Calculated properties

| Compound | Space group | Case | Method | Remark | Result | lab value |
|---|---|---|---|---|---|---|
| CuInSnS4 | P4122 | - | r²SCAN | - | mass density 4.86 g/cm3; energy relative to competing phases -19 meV atom⁻¹; cohesive energy of the solid 3.63 eV atom⁻¹ | CuInSnS4 (cubic, Fd-3m): density = 4.906 g/cm³ (calculated from X-ray cell) |
| Ca$_{2}$Ag$_{5}$Zn$_{5}$ | No. 65 | - | r2SCAN+rVV10 | - | ΔH$_{f}$ -0.20 eV atom⁻¹ | - |
| Ta$_{3}$C(10$\bar{1}$7) surface | No. 166 | - | r²SCAN | - | surface energy per unit area 2.87 J/m2 | - |
| Tl$_{2}$AsF$_{5}$(010) surface | No. 8 | - | r2SCAN+rVV10 | a learned potential puts a cut that couldn't be used 0.13 J/m² lower | E$_{vac}$ − E$_{CBM}$ (semilocal DFT) 3.12 eV; ionization potential (semilocal DFT) 7.06 eV | - |
| Ti$_{5}$Si$_{3}$ | No. 193 | $\mathrm{O_{i}}$ defect | r²SCAN | - | binding energy (BE) of one additional O atom 5.75 eV; V(host + one O atom) − V(host) -2.9 Å^3; change in total magnetization of the cell upon insertion of one O atom 0.00 μB | - |
| Sc$_{3}$SiC | No. 221 | - | r²SCAN | - | mass density 3.37 g/cm3; energy relative to competing phases -44 meV atom⁻¹; cohesive energy of the solid 5.65 eV atom⁻¹; density of states at the Fermi level 0.47 per eV per atom | - |
| spinel Sn$_{3}$N$_{4}$ | No. 227 | - | HSE06 with spin-orbit coupling where it matters, at 300 K | - | HSE06 hole DOS mass 17.28 m₀ | - |
| HfNb$_{6}$Mo$_{2}$(010) surface | No. 12 | - | r²SCAN | on (010), next to Hf and Nb | dissociation barrier of adsorbed H$_{2}$O (r2SCAN) 0.17 eV; TS energy for H$_{2}$O bond scission calculated with the r2SCAN meta-GGA -0.71 eV | - |